Simulation summary

β-Si3N4(0001) surface with 6.0 NH2 and 6.0 NH groups per nm², surface N atom (bonded to 2 H and Si, and to C of the adsorbate; donating an H bond to N; 0.1 Å above the adsorbate-free surface's top heavy atom) beside intact adsorbed CH2, adsorbed at a surface density of 0.67 × 10¹⁴ per cm²
functional: r2SCAN+rVV10
remark: at best metastable, as a reacted form is lower
N-H bond distance: 1.02 Å
N-Si bond distance: 1.82 Å
substrate–adsorbate bond distance d(N–C): 1.54 Å
H···N distance of the donated hydrogen bond: 2.11 Å

α-cristobalite SiO2(101) with 4.9 single silanols per nm², N atom (in C6H6N; bonded to H and C, and to Si of the surface) of the adsorbed product of the step OH* + aniline → NHPh* + H2O, coverage 0.61 per nm²
functional: r2SCAN+rVV10
remark: the product may have lower forms
N-H bond distance: 1.01 Å
N-C bond distance: 1.39 Å
N(adsorbate)-Si(surface) bond distance: 1.71 Å
vertical position with respect to the top non-H surface atom prior to adsorption: 0.1 Å